ωB97X-D3(BJ) run on reactant complex of the gas-phase ligand exchange Ir(acac)(CO)2 + AlCl3 → IrCl(CO)2 + Al(acac)Cl2, singlet; acac: acetylacetonate finished: Ir–O distance (bond broken in the reaction) = 2.08 Å, MBO(Ir–O) for the bond broken during the reaction = 0.65, Al–Cl distance (bond broken in the reaction) = 2.11 Å, MBO(Al–Cl) for the bond broken during the reaction = 1.12, Ir-Cl bond distance (bond that forms during the reaction) = 3.35 Å, Ir-Cl Mayer bond order (bond formed by the reaction) = 0.07
PBE0-D3(BJ) run on gaseous Ir(hfac)3, hfac: hexafluoroacetylacetonato finished: d_Ir-O (central atom-ligand bond) = 1.995 Å, intrinsic atomic orbital (IAO) charge of the central Ir atom = 1.30 e, Bader partial charge on the Ir centre = 1.69 e
ωB97X-D3(BJ) run on gas-phase ligand exchange Ir(acac)(CO)2 + Zn(C2H5)2 → Ir(C2H5)(CO)2 + Zn(C2H5)(acac), acac: acetylacetonate finished: Ir–O bond distance (reacting bond, first reactant) = 2.04 Å, Ir-O Mayer BO (reacting bond, reactant 1) = 0.94, Ir partial charge in the first reactant (Hirshfeld scheme) = 0.09 e, second reactant's reacting Zn–C bond length = 1.96 Å, MBO of the reacting Zn–C bond in reactant 2 = 0.97, Hirshfeld charge on Zn in the second reactant = 0.48 e
ωB97X-D3(BJ) run on reactant complex of the gas-phase protolysis Ir(acac)(CO)2 + CH3OH → Ir(CH3O)(CO)2 + Hacac, singlet; Hacac: acetylacetone (enol), acac: acetylacetonate finished: Ir–O distance (bond broken in the reaction) = 2.02 Å, MBO(Ir–O) for the bond broken during the reaction = 0.46, H–O distance (bond broken in the reaction) = 1.03 Å, MBO(H–O) for the bond broken during the reaction = 0.80, Ir-O bond distance (bond that forms during the reaction) = 2.09 Å, Ir-O Mayer bond order (bond formed by the reaction) = 0.38
ωB97X-D3(BJ) run on gas-phase ligand exchange Ir(acac)(cod) + SiH2Cl2 → Ir(cod)Cl + SiH2ClOC(CH3)(CHC(CH3)(O)), acac: acetylacetonate, cod: 1,5-cyclooctadiene finished: Ir–O bond distance (reacting bond, first reactant) = 2.06 Å, Ir-O Mayer BO (reacting bond, reactant 1) = 0.87, Ir partial charge in the first reactant (Hirshfeld scheme) = 0.20 e, second reactant's reacting Si–Cl bond length = 2.04 Å, MBO of the reacting Si–Cl bond in reactant 2 = 1.18, Hirshfeld charge on Si in the second reactant = 0.35 e
ωB97X-D3(BJ) run on gaseous IrOCl, name: chlorooxoiridium finished: Ir–O separation = 1.651 Å, Ir–Cl separation = 2.153 Å, Cl-Ir-O bond angle = 158 degrees
ωB97X-D3(BJ) run on intermediate of the gas-phase ligand exchange Ir(acac)(CO)2 + SiH3N(CH3)2 → Ir(N(CH3)2)(CO)2 + SiH3OC(CH3)(CHC(CH3)(O)), singlet, with both the old and the new bonds; acac: acetylacetonate finished: Ir–O distance (bond broken in the reaction) = 2.08 Å, MBO(Ir–O) for the bond broken during the reaction = 0.35, Si–N distance (bond broken in the reaction) = 1.93 Å, MBO(Si–N) for the bond broken during the reaction = 0.67, Ir-N bond distance (bond that forms during the reaction) = 2.12 Å, Ir-N Mayer bond order (bond formed by the reaction) = 0.48
ωB97X-D3(BJ) run on gaseous IrOF3⁻, quartet, anion of: trifluorooxoiridium (remark: a ground state's spin is unsure) finished: Ir–O separation = 1.760 Å, shortest center-to-ligand Ir-F distance = 1.900 Å, maximum centre-to-ligand Ir–F distance = 1.963 Å, narrowest F–Ir–F angle = 87 degrees, widest angle at iridium between two Ir–F bonds = 175 degrees, smallest fluorine–iridium–oxygen angle = 93 degrees
ωB97X-D3(BJ) run on gaseous IrOBr4⁺, singlet, rearranged, cation of: tetrabromooxoiridium finished: Ir–O separation = 1.643 Å, distance between the closest pair of iridium and bromine atoms = 2.324 Å
ωB97X-D3(BJ) run on the reactant complex of the gas-phase ligand exchange Ir(acac)(CO)2 + BH3 → IrH(CO)2 + BH2OC(CH3)(CHC(CH3)(O)), singlet; acac: acetylacetonate finished: Ir–O distance (bond broken in the reaction) = 2.03 Å, MBO(Ir–O) for the bond broken during the reaction = 1.00, B–H distance (bond broken in the reaction) = 1.21 Å, MBO(B–H) for the bond broken during the reaction = 0.96, Ir-H bond distance (bond that forms during the reaction) = 2.76 Å, Ir-H Mayer bond order (bond formed by the reaction) = 0.00
ωB97X-D3(BJ) run on reactant complex of the gas-phase protolysis Ir(acac)3 + HCl → Ir(acac)2Cl + Hacac, singlet; Hacac: acetylacetone (enol), acac: acetylacetonate finished: Ir–O distance (bond broken in the reaction) = 2.02 Å, MBO(Ir–O) for the bond broken during the reaction = 1.05, H–Cl distance (bond broken in the reaction) = 1.31 Å, MBO(H–Cl) for the bond broken during the reaction = 0.91, Ir-Cl bond distance (bond that forms during the reaction) = 4.43 Å, Ir-Cl Mayer bond order (bond formed by the reaction) = 0.00
ωB97X-D3(BJ) run on transition state of the gas-phase ligand exchange Ir(acac)(cod) + BH3 → IrH(cod) + BH2OC(CH3)(CHC(CH3)(O)), singlet path, step 2 of 2; acac: acetylacetonate, cod: 1,5-cyclooctadiene finished: Ir–O distance (bond broken in the reaction) = 2.05 Å, MBO(Ir–O) for the bond broken during the reaction = 0.40, B–H distance (bond broken in the reaction) = 1.98 Å, MBO(B–H) for the bond broken during the reaction = 0.16, Ir-H bond distance (bond that forms during the reaction) = 1.60 Å, Ir-H Mayer bond order (bond formed by the reaction) = 0.80